Computed values

formula & system & theory & remark & result \\
\hline
wet-etch step in which aqueous HF$_{2}$⁻ breaks the Mo-O bond of the MoO$_{3}$ cluster model MoO$_{2}$(OH)-OMoO$_{2}$OH & with 3 extra explicit water molecules and 1 M etchant, route where the new group first attaches to the metal & B3LYP-D4/C-PCM & this method missed its lab check; rough, as its top isn't a saddle; the metal has fewer neighbors than in many solids, so may react far more easily than its film; the metal may hold too few waters; ωB97M-V's barriers on metals are below measured ones; forms with a further bridge, which can be much lower, were left out & rise in G at 25 °C evaluated between the same two points as the ωB97M-V barrier 25.7 kJ/mol \\
pristine Co(0001) & surface Co atom (bonded to 9 Co, and to 2 C of the adsorbate; 0.1 Å above the adsorbate-free surface's top heavy atom; one of 2 alike) beside reacted MgCp2 (split into C5H5Mg (on Co) and C5H5 (on Co)), coverage 1.19 × 10¹⁴ cm⁻² & r2SCAN+rVV10 & other products may be lower & shortest Co-Co bond distance 2.44 angstrom; longest Co–Co bond length 2.54 angstrom; shortest Co(surface)–C(adsorbate) bond length 2.08 angstrom; longest surface–adsorbate Co–C bond 2.29 angstrom \\